{"formula": "monoclinic HfO2", "sg": "P21/c", "case": "S on O's site next to a vacancy of O, charge -1, spin 1/2, on the O site with 3 Hf at a mean 2.08 Å and the O site with 3 Hf at a mean 2.08 Å, about C1 symmetry, nucleus: Hf with 6 O at 2.03 to 2.30 Å and 1 S at 3.32 Å, 3.87 Å from the atom with the most spin", "xc": "r²SCAN on HSE06 geometries", "remark": "hardly checked against measurements for such a metal; this charge is never the stable one; the orbital term is left out, and may be large; the isotropic part lacks core polarization", "isotropic ¹⁷⁷Hf hyperfine coupling a [MHz]": -26.7, "axial ¹⁷⁷Hf hyperfine coupling b (A∥ = a + 2b) [MHz]": -1.01}